First-principles data

| Crystal | Symmetry | Method | me* [m_0] |
|---|---|---|---|
| orthorhombic Ga3AlSbAs3 | Amm2 | mBJ | 0.08 |